DFT results

[r²SCAN+rVV10 with HSE06 band edges] cubic InSb(110) on trigonal Sm2O2Se(01-11) (remark: 4f levels left out): valence offset (film less substrate) = 1.36 eV, conduction offset (film less substrate) = -1.52 eV
[r²SCAN+rVV10] Pm-3m ScPt(111) on P6/mmm CoSn(0001): work of separation = 3.01 J/m², shortest distance across = 2.54 Å, contact potential = -0.373 eV
[r²SCAN] amorphous Hf0.7Sc0.3O1.85 on GaN (remark: a learned potential made the glass): insulator density = 7.63 g/cm³, insulator's optical permittivity = 4.12
[r²SCAN+rVV10] NaCl-type HoAs(100) on B1 MgO(100), fit 2 (remark: this method failed a lab check: work of separation): work of separation = 0.536 J/m²
[r²SCAN+rVV10] face-centered cubic Ag(111) on cubic MgRh2O4(111), fit 3 (remark: this method failed a lab check: work of separation): work of separation = 1.67 J/m²
[r²SCAN+rVV10] orthorhombic Hf3AlN(021) on tetragonal BaCu2O2(101) (remark: this method failed a lab check: work of separation): work of separation = 1.97 J/m²
[r²SCAN+rVV10] trigonal Ge2Sb2Te5(0001) on cubic PbSe(100), fit 2: work of separation = 0.346 J/m², shortest distance across = 3.50 Å, interface dipole = -0.00198 eV
[r²SCAN+rVV10 with HSE06 band edges] film of Co(0001) on corundum-structured Ga2O3(0001): electron barrier = 2.12 eV